Computed values

[rev-vdW-DF2] Ni in place of one Si atom 4.5 Å below the Mo/Si-terminated tetragonal MoSi2(110) surface: vertical position of Ni above the clean surface's outermost atoms = -4.56 Å, displacement Δr of Ni from its nominal lattice site = 0.08 Å, nearest-neighbor Ni–Si distance = 2.46 Å, nearest-neighbor Ni–Mo distance = 2.66 Å, Bader charge on Ni = -0.31 e, Δr_max (host atoms) = 0.14 Å
[rev-vdW-DF2] substitutional Ni impurity at a lattice site 5.2 Å beneath the (111) surface of Mo: vertical position of Ni above the clean surface's outermost atoms = -5.26 Å, displacement Δr of Ni from its nominal lattice site = 0.06 Å, nearest-neighbor Ni–Mo distance = 2.58 Å, Bader charge on Ni = -0.43 e, Δr_max (host atoms) = 0.07 Å